DFT results

Li4HgBi3 in P4/mmm by r2SCAN+rVV10 => D_calc 8.11 g cm⁻³, energy above the lowest-energy combination of other phases 27 meV/atom, cohesive energy of the solid 2.25 eV/atom, electronic DOS g(E_F) 0.31 per eV per atom
PaPd12In3 in P4/mmm, tetragonal by Eliashberg theory (on r2SCAN's linear response, with PBEsol's spin-orbit correction) => Sommerfeld constant from r2SCAN with any spin-orbit coupling correction included 13.58 mJ/(mol K²), r2SCAN superconducting critical temperature from the anisotropic Eliashberg equations with any spin–orbit coupling (SOC) correction applied 0.0 K, λ_e-ph 0.15, superconducting critical temperature T_c from the isotropic Eliashberg equations 0.0 K, λ_ep⟨(ħω)²⟩ in r²SCAN, including any correction for spin–orbit coupling 27 meV², Allen-Dynes logarithmic average frequency ω_ln (r2SCAN, any SOC correction included) 11.5 meV
K4Ta3NbO12 in R-3m, rhombohedral by r²SCAN => average volume per atom 12.7 Å3/atom
ZrZn2Ge2 in P-3m1 by r²SCAN => median-to-maximum ratio of the plasma frequencies along the three principal axes 0.80, flat-surface solar absorptance 47 %, light transmittance τ_v of a layer of thickness 10 nm under daylight illumination 20 %, Q_LSP (−ε′/ε″) at 633 nm 0.00, reflectivity R(λ = 633 nm) 52 %, reflectivity difference ΔR between polarisations at λ = 633 nm 11 points